Simulation summary

Cs3TaO4 (I-42m) by r2SCAN meta-GGA → atomic volume 27.7 A^3/atom
tetragonal Y2Zn2In (#127) by PET-OMAD-S (machine-learned potential) → Hill shear modulus 35.76 GPa, E_Hill 90.79 GPa, stiffness matrix element C11 110.2 GPa, stiffness matrix element C12 32.06 GPa, stiffness matrix element C13 54.25 GPa, stiffness matrix element C33 88.90 GPa